## ordered Hf0.5Zr0.5O2 (P21, monoclinic), C dopant on a Zr site (C_Zr), alloy with an ordered atomic arrangement
DD-RSH-CAM results
nearest-neighbour C–O distance, charge state -3: 1.37 angstrom
off-center displacement of C (charge state -3): 1.58 angstrom
nearest-neighbour C–O distance, charge state -4: 1.35 angstrom
off-center displacement of C (charge state -4): 1.63 angstrom

## ZrO2 (Pca21, orthorhombic), C dopant on an O site (C_O), substitutional site 4a, first coordination shell 3 × Zr and 1 × O, average site-to-neighbour distance 2.23 Å
HSE06 results
nearest-neighbour C–O distance, charge state 0: 1.52 angstrom
off-center displacement of C (charge state 0): 0.60 angstrom
nearest-neighbour C–Zr distance, charge state -2: 2.08 angstrom
off-center displacement of C (charge state -2): 0.48 angstrom